Computed values

## Br2 H2 I1 Rb1 (#8), gap: HSE06, wavelength: 589, thickness: 500
PBE with spin-orbit coupling, by independent particles and with the shift to HSE06's gap, at 589 nm results
refractive index at 589 nm, if that lies below the direct gap with spin-orbit coupling: 1.82
birefringence at 589 nm, if that lies below the direct gap with spin-orbit coupling: 0.294

## F9 Hg6 P1 Te4 (#87), gap: HSE06, wavelength: 589, thickness: 500
r2SCAN with spin-orbit coupling, by independent particles and with the shift to HSE06's gap, at 589 nm results
refractive index at 589 nm, if that lies below the direct gap with spin-orbit coupling: 2.41
birefringence at 589 nm, if that lies below the direct gap with spin-orbit coupling: 0.026

## Na4 Se4 Ti1 (#62), gap: HSE06, wavelength: 589, thickness: 500
r2SCAN with spin-orbit coupling, by independent particles and with the shift to HSE06's gap, at 589 nm results
refractive index at 589 nm, if that lies below the direct gap with spin-orbit coupling: 2.35
birefringence at 589 nm, if that lies below the direct gap with spin-orbit coupling: 0.055

## Hg1 O6 Sr1 Ti2 (#137), gap: HSE06, wavelength: 589, thickness: 500
r2SCAN with spin-orbit coupling, by independent particles and with the shift to HSE06's gap, at 589 nm results
refractive index at 589 nm, if that lies below the direct gap with spin-orbit coupling: 2.56
birefringence at 589 nm, if that lies below the direct gap with spin-orbit coupling: 0.051